{"formula": "B5 Ga1 N3 P3", "sg": "Amm2, #38", "xc": "r2SCAN", "remark": "doubtful: it includes the strain energy of another functional's geometry", "formation energy per atom [eV atom⁻¹]": 0.02}
{"formula": "Co4 Fe3 Mn5", "sg": "Pmmm, #47", "xc": "PBE", "remark": "doubtful", "calculated electronic band gap [eV]": 0.00}
{"formula": "WMoS4", "case": "sheet, +1.5% uniaxial strain in its plane, at right angles to a shortest lattice vector", "xc": "r2SCAN", "E(ε) − E(0) [meV per atom]": 2.826, "uniaxial stress (tension positive) [N/m]": 2.075}
{"formula": "Br1 Hg2 N1", "sg": "R3m, #160", "case": "under 4 GPa pressure", "xc": "PBE+D3(BJ)", "unit-cell parameter a [Å]": 3.812, "unit-cell edge length c [Å]": 21.27, "ρ [g/cm^3]": 9.214, "mean nearest-neighbour distance [Å]": 2.315, "shortest bond length from Br to its first coordination sphere [Å]": 2.813, "maximum distance from Br to its first-shell neighbors [Å]": 2.813}
{"formula": "Pd1 Pt3 Si4", "sg": "Pmc21, #26", "case": "uniaxially strained by -1% along [100]", "xc": "PBEsol", "atomic volume [Å³/atom]": 14.8}
{"formula": "B1 K1 Li2 N2", "sg": "I4/mmm, #139", "xc": "PET-MAD-S 1.6 (machine-learned potential)", "atomic volume [Å³/atom]": 11.6}
{"formula": "Cd1 Li2 Mn3 O8", "sg": "R-3m, #166", "case": "ε_biax = +1.5% in the (11-20) plane", "xc": "PBE", "highest spin magnetic moment among all atomic sites [Bohr magnetons]": 2.493, "E(ε) − E(0) [meV per atom]": 2.852, "mean in-plane stress (negative in compression) [GPa]": 2.632}
{"formula": "Al1 Ga1 O3", "sg": "R3m, #160", "xc": "WC", "remark": "doubtful: it includes the strain energy of another functional's geometry", "formation energy per atom [eV atom⁻¹]": -2.55}
{"formula": "Mg1 Sb2 Si1", "sg": "R3m, #160", "xc": "PET-OMAD-S (machine-learned potential)", "remark": "doubtful: it includes the strain energy of another functional's geometry", "formation energy per atom [eV atom⁻¹]": 0.10}
{"formula": "S1 Zr1", "sg": "P63/mmc, #194", "xc": "GFN1-xTB (tight binding)", "remark": "doubtful: it relaxed to a cell whose proportions differ from the given one's by over 8%", "D(E) averaged from about 0.2 eV below to about 0.2 eV above E_F [states/eV per atom]": 3.645, "average electron speed at the Fermi level [10⁵ m/s]": 0.772}
{"formula": "C1 Si1", "sg": "P3m1, #156", "xc": "GW (G₀W₀@PBE)", "calculated electronic band gap [eV]": 2.59, "measured": "C1 Si1 (phase not stated): band gap 2.86 eV (indirect)"}
{"formula": "C1 Ge2 O2", "sg": "I-4m2, #119", "case": "ε_biax = +1% in the (001) plane", "xc": "PBE+D3(BJ)", "static dielectric constant ε_0": 9.4}
{"formula": "Al1 As1 P1 Sc1", "sg": "Cc, #9", "xc": "PET-OMat-S (machine-learned potential)", "atomic volume [Å³/atom]": 24.8}
{"formula": "GeSi3", "sg": "Pmn21", "case": "-1.5% biaxial strain in the (001) plane", "xc": "PBEsol", "remark": "doubtful: the k-points may have missed a band edge, or a crossing of bands", "average electron effective mass [m_e]": 0.42}
{"formula": "Ag1 Al1 F5 K1", "sg": "Pmmm, #47", "case": "+2.25% [001]/[100] shear strain", "xc": "PBE+D3", "remark": "doubtful", "direction-averaged hole mass m_h (harmonic mean) [m_e]": 5.234}
{"formula": "ordered InAs0.625Sb0.375", "sg": "Cm, #8", "xc": "PET-OMat-S (machine-learned potential)", "atomic volume [Å³/atom]": 32.2}